Calculated properties

| Crystal | Symmetry | Method | B<sub>0</sub> [GPa] |
|---|---|---|---|
| Ti<sub>3</sub>CoIr<sub>2</sub>Rh<sub>3</sub>Al<sub>3</sub> | Imm2 | r²SCAN | 223 |